ScP2 (P6/mmm); SCAN; formation enthalpy: -0.51 eV per atom
W₇Ta (P4̄m2, no. 115); DFT (PBEsol) (remark: without LO-TO splitting); ω_max(Γ): 262 cm^-1